{"formula": "tetragonal Ga4Al2P3As3", "sg": "P-4m2, #115", "case": "Si at the Ga position (SiGa) (site 1 of 2), 1 in 16", "xc": "TM", "remark": "doubtful: it includes the strain energy of another functional's geometry", "substitutional energy [eV]": 1.33}